Calculated properties

Crystal & Case & Theory & Remark & Result \\
\hline
amorphous SiBCN with 8% H (modelled as Si28B24N54C8H10) & reaction B-N + H2 → B-H + H-N of one molecule with one B-N bond, at one 1.46 Å bond picked as typical, with the attacked B bonded to 2 N and 1 C, and the leaving N to 2 B and 1 Si at angles of 113° and 137° to the bond & PBE0-D3(BJ) on r2SCAN+rVV10 geometries & the same calculation in r2SCAN+rVV10 missed its lab check on reaction energies; the glass is a bond-switching model; this glass's gap and easiest reactions may be those of defects & ΔE$_r$ with respect to the isolated gas molecule and the empty glass host (exothermic if < 0) -0.51 eV \\
the reaction cyclo[BBB]* → BBB* on Ru(0001) & - & rev-vdW-DF2 & not checked against measurements & energy of reaction with all species adsorbed separately -0.88 eV \\
CH$_2$CHC* dissociation to CHCHC* + H* on Si-terminated IrSi(011) (cell axes ordered b < a < c) & - & RPBE//rev-vdW-DF2 & not checked against measurements & energy of reaction with all species adsorbed separately 0.27 eV \\
a-SiO$_2$ (4.1 OH/nm²) & reaction OH* + CF3COOH → O2CCF3* + H2O, supercell area of 1.45 nm² & ωB97M-V//r2SCAN+rVV10 & not checked against measurements; one patch of a glass that a learned potential made; the slab has a lower form & E(adsorbed products) − E(separated reactants) -0.51 eV; ΔE, separated reactants → separated products 0.08 eV; reaction energy from the separated reactants to the separated products, with the surface annealed -0.08 eV; gaseous product desorption energy 0.59 eV \\
clean Mo(110) surface & reaction C2H5S* + H2 → C2H6S + H* at a full inhibitor layer of diethyl sulfide (bound by Et2S → C2H5S* + C2H5*; 2.6 per nm²), supercell area of 1.54 nm² & r2SCAN+rVV10 & this method missed its lab check on layers' densities and losses; the reference surface relaxed to a lower form & E(adsorbed products) − E(separated reactants) 0.26 eV; ΔE, separated reactants → separated products 1.87 eV; gaseous product desorption energy 1.61 eV \\
Si$_{36}$N$_{22}$C$_{28}$H$_{54}$ model of a-SiCN:H at 39 at% H & reaction Si-CH3 + H2S → Si-SH + CH4 of one molecule with one Si-CH3 bond, representative scissile bond of 1.86 Å, attacked Si center bearing 2 N and 2 C, departing C bearing 3 H and 1 Si, angled 110°, 111° and 112° from that bond & r2SCAN on r2SCAN+rVV10 geometries & the same calculation in r2SCAN+rVV10 missed its lab check on reaction energies; the glass is a bond-switching model & reaction energy (relative to the gas-phase molecule and pristine glass, by-product in the gas phase, negative if exothermic) -0.78 eV \\
Si$_3$H$_8$(ads) → SiH$_3$SiHSiH$_3$(ads) + H(ads) on CoSi$_2$(111) (Si termination, Si precoverage 16.1 nm⁻²) & A = 1.12 nm² & r2SCAN+rVV10//rev-vdW-DF2 & not checked against measurements & energy of reaction with all species adsorbed separately -1.22 eV \\
reaction C$_2$H$_5$* + O* → C$_2$H$_4$* + OH* on the Co(0001) surface & - & r2SCAN+rVV10//rev-vdW-DF2 & not checked against measurements & energy of reaction with all species adsorbed separately -0.15 eV \\
a-Al$_2$O$_3$ (7.2 OH/nm²) & reaction [C2H3O2]* + MoF6 → F* + [C2H3O2]MoF5* at a full inhibitor layer of acetic acid (bound by AcOH + OH* → C2H3O2* + H2O; 5.4 per nm²), supercell area of 1.11 nm² & HSE06-D3(BJ)//r2SCAN+rVV10 & not checked against measurements; one patch of a glass that a learned potential made; other bonds change too; the reference layer relaxed to a lower form; the slab has a lower form & E(adsorbed products) − E(separated reactants) 1.30 eV \\
AlBr$_2$I* → AlBrI* + Br* on the Al-terminated Al$_3$Ta(110) surface & - & rev-vdW-DF2 & this method puts whole depositions too far uphill & energy of reaction with all species adsorbed separately 0.34 eV \\
splitting of surface-bound BH into adsorbed boron and hydrogen atoms on Ir(111) & - & optB88-vdW//rev-vdW-DF2 & not checked against measurements & energy of reaction with all species adsorbed separately 0.29 eV \\
model native oxide of Mo: a-MoO$_3$, 4.1 OH nm⁻² & reaction [C2H3O2]* + HfCl4 → Cl* + [C2H3O2]HfCl3* at a full inhibitor layer of acetic acid (bound by AcOH + OH* → C2H3O2* + H2O; 4.1 per nm²), less one molecule per cell,, supercell area of 1.46 nm² & r2SCAN+rVV10 & not checked against measurements; a structure isn't fully relaxed; one patch of a glass that a learned potential made; other bonds change too; the reference layer relaxed to a lower form & E(adsorbed products) − E(separated reactants) -1.29 eV \\
reaction Al(N(CH$_3$)$_2$)F$_2$* → AlF$_2$* + N(CH$_3$)$_2$* on Al/Ir-terminated IrAl(110) & - & r2SCAN+rVV10//rev-vdW-DF2 & this method puts whole depositions too far uphill & energy of reaction with all species adsorbed separately 0.32 eV \\
the reaction CH2OH* → CHOH* + H* on Al-terminated γ-TiAl(110) & - & RPBE//rev-vdW-DF2 & not checked against measurements & energy of reaction with all species adsorbed separately 0.25 eV \\
elementary step AlClF* → AlF* + Cl* at the Al/Ni-terminated (110) surface of NiAl & - & optB88-vdW//rev-vdW-DF2 & this method puts whole depositions too far uphill & energy of reaction with all species adsorbed separately 0.63 eV \\
cyclo[CH$_2$CH$_2$CH$_2$CH$_2$CH]* → cyclo[CH$_2$CH$_2$CH$_2$CHCH]* + H* on Ni(111) & - & r2SCAN+rVV10//rev-vdW-DF2 & not checked against measurements & energy of reaction with all species adsorbed separately -0.48 eV \\
surface reaction SiHCl(ads) → SiH(ads) + Cl(ads) on C49-TiSi$_2$(021) with Si termination (lattice parameters a < c < b) & - & RPBE//rev-vdW-DF2 & not checked against measurements & energy of reaction with all species adsorbed separately -0.45 eV \\
Si(100)-(2×1), with one H on each dimer atom & reaction Si-H* + B2H6 → Si-B2H5* + H2, 1.18 nm² cell & ωB97M-V//r2SCAN+rVV10 & not checked against measurements; other bonds change too & ΔE, separated reactants → separated products 0.02 eV \\
elementary step CHNH* → CNH* + H* at the Co/Si-terminated (100) surface of CoSi & - & rev-vdW-DF2 & not checked against measurements & energy of reaction with all species adsorbed separately 0.29 eV \\
hydrogen transfer from adsorbed CH$_2$CH to the N-terminated ε-TaN(10$\bar{1}$1) surface to form adsorbed CH$_2$C & - & RPBE//rev-vdW-DF2 & not checked against measurements & energy of reaction with all species adsorbed separately -0.59 eV \\
CH$_2$C_ads → CHC_ads + H_ads on aluminum-terminated theta-phase CuAl$_2$(001) & - & rev-vdW-DF2 & not checked against measurements; the surface itself rearranges & energy of reaction with all species adsorbed separately 0.86 eV \\
the reaction Mo(N(CH3)2)3(NH)* → Mo(HN(CH3)2)(N(CH3)2)2N* on Mo/N-terminated β-Mo2N(001) & - & rev-vdW-DF2 & this method puts whole depositions too far uphill & energy of reaction with all species adsorbed separately 0.05 eV \\
the reaction SiH2F* → SiHF* + H* on Si-terminated tetragonal MoSi2(112) & - & RPBE//rev-vdW-DF2 & not checked against measurements & energy of reaction with all species adsorbed separately -0.16 eV \\
clean (100)-oriented TiN surface & reaction Si(nPr)Cl3 → SiC3H7Cl2* + Cl* (Si(nPr)Cl3 = trichloro(propyl)silane), supercell area of 1.16 nm² & rev-vdW-DF2//r2SCAN+rVV10 & not checked against measurements & E(adsorbed products) − E(separated reactants) -2.23 eV \\
elementary step CH$_3$NH$_2$* → CH$_3$NH* + H* at the Al/Sc-terminated (111) surface of Al$_3$Sc & - & optB88-vdW//rev-vdW-DF2 & not checked against measurements & energy of reaction with all species adsorbed separately -0.37 eV \\
aminated (001) surface of monoclinic HfO$_2$ with bridging NH$_2$ and OH densities of 3.8 and 3.8 nm⁻², respectively & reaction O-H* + SiMe3(NMe2) → O-SiMe3* + HNMe2 (SiMe3(NMe2) = (dimethylamino)trimethylsilane), supercell area of 1.06 nm² & ωB97M-V//r2SCAN+rVV10 & not checked against measurements; the slab has a lower form & E(adsorbed products) − E(separated reactants) -0.13 eV; ΔE, separated reactants → separated products 0.30 eV; gaseous product desorption energy 0.44 eV \\
dissociation of adsorbed OH into H* and O* on Rh(111) at an O precoverage of 7.9 nm⁻² & A = 1.01 nm² & rev-vdW-DF2 & not checked against measurements; the layer rearranges into a higher form than its reference, and a lower one may exist; the search may have missed a lower arrangement of the layer & energy of reaction with all species adsorbed separately 0.35 eV \\
otherwise hydrogen-terminated Si(001) 2x1 surface whose outermost substrate layer is Ge & reaction GeH2* → Ge* + H2(g) (elimination from an adsorbed fragment; the group's H leaves with one of its own H atoms) bridging neighbouring atoms of two dimers in one row (Ge and Ge), surface supercell of 2.36 nm² & RPBE//r2SCAN+rVV10 & not checked against measurements & reaction energy to the separated products 0.27 eV; reaction energy, final state = products on the surface before desorption 0.27 eV; ΔE$_{des}$ of the gaseous product 0.00 eV \\
hydroxylated m-ZrO$_2$($\bar{1}$11) with 4.5 × 10¹⁴ bridging OH/cm² & reaction O-H* + MoCl5 → O-MoCl4* + HCl at a full inhibitor layer of butylphosphonic acid (bound by BuPO3H2 + OH* → PC4H10O3* + H2O; 4.5 per nm²), less one molecule per cell,, supercell area of 1.33 nm² & r2SCAN+rVV10 & not checked against measurements; a surface atom is drawn up, over an unknown barrier; other bonds change too; the reference layer relaxed to a lower form; the separated products may be too high & ΔE, separated reactants → separated products -1.05 eV \\
otherwise H-saturated Ge(110) & reaction SiH2(g) → SiH2* (addition to dangling bonds; the Si atom bridges the two sites) at two bonded surface atoms (bare Ge and bare Ge), surface supercell of 1.36 nm² & RPBE//r2SCAN+rVV10 & not checked against measurements; a structure isn't fully relaxed & reaction energy with the separated reactants as the zero of energy, to the product -1.93 eV \\
otherwise H-covered AlN(0001)-2×2 with N adatoms & reaction NH2* + H* → NH3(g) (recombinative desorption) at an adatom and the nearest rest atom (N-H and Al-NH2), simulation cell of area 1.00 nm² & r2SCAN+rVV10 & not checked against measurements & reaction energy to the separated products 3.74 eV; reaction energy (to the adsorbed products, before desorption) 1.89 eV; energy required to desorb the gaseous product 1.85 eV \\
reaction Al(N(CH3)2)2(EtCp)* → Al(N(CH3)2)2* + (EtCp)* on Al-terminated RuAl(100) & - & optB88-vdW//rev-vdW-DF2 & this method puts whole depositions too far uphill & energy of reaction with all species adsorbed separately 0.24 eV \\